Calculated properties

## TiAgAl$_{5}$ (space group P4/mmm, No. 123)
EAM (force field) results
average volume per atom: 18.5 A^3/atom